* aqueous reaction H2O + H4O6Si4 (SMILES O1[SiH]2O[SiH]3O[SiH]1O[SiH](O2)O3) → H6O7Si4 (SMILES O[SiH]1O[SiH]2O[SiH](O)O[SiH](O1)O2), 1 mol dm⁻³ in pure water, undissociated forms, no explicit solvent: DLPNO-CCSD(T)/CBS//B3LYP-D4 plus ωB97M-V/SMD solvation (remark: checked against only a few measurements) ΔrG(25 °C) -54.7 kJ mol⁻¹
* amorphous mixed oxide of indium, gallium and zinc in the atomic proportions 5:1:6, O atom (bonded to 1 In and 3 Zn; 2.75 Å from the defect) at interstitial H (charge -1; as H on metal; nearest metals Zn at 1.7 Å, Zn at 1.8 Å, In at 2.6 Å, In at 2.9 Å and Ga at 3.0 Å): r²SCAN (remark: not checked against measurements; a learned potential made the glass; usually not the lowest form at this charge; without the cell's charged background, about 0.2 eV higher per unit of positive charge; with the core hole its sign may differ) ΔEB(O 1s, initial state) with respect to the pristine-film O average 0.19 eV, initial-state O 1s core-level shift (CLS) from the same atom's binding energy in the pristine structure -0.17 eV